otherwise H-covered Si(110), band of the bend of SiH bonded to three Si (4 modes per cell) at the reacting site after the step AsH3(g) → AsH2* + H* (at two bonded surface atoms (bare Ge and bare Ge)), 1.3 nm² cell | r2SCAN+rVV10 (remark: the product may have lower forms) | harmonic wave number of the lowest-energy mode in the band: 610 1/cm | harmonic vibrational frequency of the band's highest mode: 660 1/cm
Q³ α-cristobalite SiO2(101) surface (4.9 SiOH nm⁻²), band of the antisymmetric deformation of CH3 bonded to O (6 modes per cell) at the reacting site after the step Hf-O-H* + Ti(OMe)4 → Hf-O-Ti(OMe)3* + MeOH (earlier: HfCl4 binds at O-H and loses Cl as HCl, then H2O replaces the grafted group's Cl with OH, releasing HCl (three times)), 1.6 nm² cell | r2SCAN+rVV10 (remark: such values missed their lab check in r2SCAN+rVV10; the product may have lower forms) | harmonic wave number of the lowest-energy mode in the band: 1472 1/cm | harmonic vibrational frequency of the band's highest mode: 1493 1/cm
ruthenium(0001) carrying a quarter monolayer of oxygen in hcp hollows, (2×2), band of the antisymmetric C-H stretch of CH3 bonded to Pt (6 modes per cell) at the reacting site after the step Pt(MeCp)Me3 → C9H15Pt* + H* (Pt(MeCp)Me3 dissociates at a C-H bond of the ring's methyl), 1.0 nm² cell | r2SCAN+rVV10 (remark: such values missed their lab check in r2SCAN+rVV10; the product may have lower forms) | harmonic wave number of the lowest-energy mode in the band: 3087 1/cm | harmonic vibrational frequency of the band's highest mode: 3129 1/cm
aminated m-HfO2(001) carrying 3.8 μ2-NH2 and 3.8 μ2-OH per nm², band of the symmetric C-H stretch of CH3 bonded to Si (3 modes per cell) at the reacting site after the step N-H* + SiMe3(NMe2) → N-SiMe3* + HNMe2, 1.1 nm² cell | r2SCAN+rVV10 (remark: such values missed their lab check in r2SCAN+rVV10; the product may have lower forms) | harmonic wave number of the lowest-energy mode in the band: 2997 1/cm | harmonic vibrational frequency of the band's highest mode: 3004 1/cm